DFT results

tetragonal Ir3Ni (P4/mmm), at the lattice parameters of Pt3Ni; GGA-PBEsol; computed electronic band gap: 0.00 eV
Mn2CoGa3 (P4/mmm); r²SCAN; formation energy: -0.20 eV atom⁻¹
InSb (Cmcm), at 4 GPa; r2SCAN+D4; near-Fermi-level density of states (DOS, window half-width ≈ 0.4 eV): 0.318 states/eV per atom
orthorhombic YLu2Sc3Pd6 (Immm), -0.5% strain applied along the [001] axis; PET-OMat-S (machine-learned potential); E_strain: 0.120 meV per atom; tension-positive uniaxial stress: -0.399 GPa
rhombohedral Zr3FeSe6 (R-3); PET-OMat-S (machine-learned potential); bulk elastic modulus: 54 GPa
LiMgLa2Ru2Si4 (C222), +3% biaxial strain in the (001) plane, other dimensions held; HSE; computed electronic band gap: 0.00 eV
rhombohedral CBrN (R3m); AFQMC; cohesive energy Ec: 4.104 eV atom⁻¹
trigonal CsNaGeF6 (P312); HSE; computed Eg^dir: 8.312 eV